Calculated properties

| Crystal | Symmetry | System | Functional | Mean nearest-neighbor separation [Å] | Distance between the top and bottom atomic planes of the slab [Å] | Minimum atomic pair distance r_min [Å] |
|---|---|---|---|---|---|---|
| HgP4 | P21/c | (010) surface, 10.4 Å film | r²SCAN | 2.260 | 9.532 | 2.137 |
| Ti2CN | R-3m | (10-10) surface, 3.5 Å film | PBE | 1.991 | 2.196 | 1.956 |
| vanadium boride V3B2 | P4/mbm, tetragonal | (100) facet, 5.7 Å thick | PBE | 2.025 | 4.594 | 1.730 |
| yttrium scandium indium nitride YSc2In3N6 | C2/m, monoclinic | (100) facet, 14.7 Å thick | PBEsol | 2.202 | 13.15 | 2.112 |